Computed values

The (001) surface of Mg4Pt2Ga3 in C2/m (10.9 Å film) was studied in DFT (r2SCAN), where its surface energy per unit area equals 1.0 J/m^2.

Within DFT (r2SCAN), monoclinic Hg8Zn4Se6Te3S3 in Cm is found to have a formation enthalpy of -0.4 eV per atom.

Within r2SCAN+rVV10, monoclinic Ge4Se3Te in P21/m is found to have a lattice parameter c of 11.20 Å, a ρ_calc of 5.470 g/cm^3, a mean nearest-neighbour distance of 2.575 Å, an angle β between the conventional lattice vectors a and c of 90.50 deg and an average interlayer spacing of 5.599 Å.

Within TASK, the (001) surface of MgNb2S4 in Pnnm (8.4 Å film) is found to have an IP of 4.1 eV.

A (001) film of Zr3Au2Zn4 (about 14 Å thick ({10-11} on the underlying hexagonal axes), with Cu for the outermost Zn) was studied in HSE12s, where its computed band gap Eg equals 0.0 eV.

Zn_Te (q = 0) in rhombohedral CdZnSeTe in R3m (28-atom cell, μi = μi(pure element)) was studied in hybrid DFT (HSE06), where its defect formation enthalpy ΔHf equals 2.6 eV.

The (100) facet of orthorhombic Cd2Hg3Te5 in Imm2 (film 9.2 angstroms in thickness) was studied in PBEsol+D3 (remark: doubtful: it includes the strain energy of another functional's geometry), where its surface energy per unit area equals 0.4 J/m^2.

triclinic Fe6AlIn3Si6 in P1 was studied in DFT (r2SCAN), where its atomic volume equals 13 Å³/atom.